compound; space group; case; theory; remark; migration volume in the basal plane [Å3]; ν* (Vineyard), ⊥ c [THz]; magnitude of the imaginary frequency at the saddle point for basal-plane migration [THz]
WSi2; I4/mmm; W vacancy; r2SCAN; "not checked against measurements; uses lower magnetic states in which it wasn't relaxed"; 4.9; 360; 3.4